SiH2(NH2)-H + HO2⁻ reaction in water oxidizing the Si-H bond (cluster model of hydrogen-rich nitride or polysilazane), stepwise oxidative pathway, 1 M etchant, 3 added explicit waters by LC-ωPBE-D3(BJ)/SMD//B3LYP-D4 (remark: this method missed its lab check; no saddle was found, so a constrained structure stands in for it) -> free energy of the Si–O bond-forming transition state TS1 relative to the isolated reactants at 25 °C 27.2 kJ/mol